First-principles data

A neutral As-on-Te antisite (6-fold site) in a sheet of As2Te3 (35-atom cell) was studied in WC, where its vacuum work function equals 4.90 eV. The (1 1 0) surface of Bi2MgBa2 (Cmc2_1) (9.6 Å thick film) was studied in DFT (PBEsol), where its valence band maximum below the vacuum level equals 2.92 eV. FeNi4 (C2/m) was studied in MEAM (force field) (remark: without LO-TO splitting), where its maximum zone-center phonon frequency (no LO-TO splitting) equals 294 1/cm. BiInMnZr6 (P-6) was studied in PET-OMat-S (machine-learned potential), where its ΔHf equals -0.26 eV atom⁻¹. A v_Cr⁰ center in CoMnCrSi (F-43m) (supercell of 32 atoms) was studied in PBEsol+DMFT, where its max. long-lived d moment (PM state) equals 3.249 μB and its highest instantaneous on-site magnetic moment of the d electrons equals 3.471 μB. Within hybrid DFT (HSE06), Si4CSn3 (Cm) is found to have a ΔHf of 0.37 eV atom⁻¹. The (100) surface of Rb3O4F (I4/mmm) (6.1 Å film) was studied in DFT (PBEsol), where its surface energy equals 0.31 J/m². Within hybrid DFT (HSE06), the (1 0 0) surface of PtK2H4 (P4_2/mnm) (5.6 Å thick film) is found to have a calculated E_gap of 4.21 eV. A Sb_Ge center (site 1 of 3) in Ga3AgSr2Ge4 (C222) (site fraction 1/12) was studied in DFT (r2SCAN) (remark: doubtful: the k-mesh, or the interpolation on it, may be too coarse), where its lattice parameter a equals 6.537 Å and its b equals 6.690 Å. A La_Sc center in ScLuO3 (P6_3/mmc) (site fraction 1/6) was studied in hybrid DFT (HSE06) (remark: doubtful: two programs disagree under PBEsol), where its substitution energy equals 1.64 eV. The (110) surface of Ta2MoPd (P4/mmm) (4.6 Å film) was studied in DFT (r2SCAN), where its calculated E_gap equals 0.00 eV. Within DFT (PBEsol), Hg2CdS2Se (Cmc2_1) is found to have a cell volume per atom of 26.2 Å³/atom. The (10-10) surface of PtCo (P-3m1) (9.2 Å thick film) was studied in BEEF-vdW (remark: doubtful: it includes the strain energy of another functional's geometry), where its surface energy equals 1.72 J/m². The (1 1 0) surface of MoZr2Mg (P4/mmm) (9.6 Å thick film) was studied in DFT (PBEsol), where its vacuum work function equals 4.24 eV. Within hybrid DFT (HSE06), the (11-20) surface of CoRu2 (P-6m2) (6.6 Å thick film) is found to have a total magnetic moment per atom of 1.30 Bohr magnetons per atom. The (11-20) surface of ZnSe (R3m) (8.0 Å thick film) was studied in DFT (r2SCAN), where its valence band maximum below the vacuum level equals 6.10 eV. When ZnSe (phase not stated) is measured, the ionisation energy is 6.82 eV (photothreshold).